Calculated properties

compound; method; remark; log10 k∞ (s⁻¹), upper bound, 200 °C; log10 k∞ (s⁻¹), upper bound, 300 °C; log10 k∞ (s⁻¹), upper bound, 400 °C
gas-phase reaction As(NHtBu)3 → As(NHtBu)2 + NHtBu; a collision-limit estimate on ωB97M(2)//PBE0-D3(BJ); not checked against measurements; -9.2; -3.8; 0.0
gas-phase reaction PH2(OH) → PH2 + OH; a collision-limit estimate on CCSD(T)//PBE0-D3(BJ); not checked against measurements; -22.9; -15.8; -10.8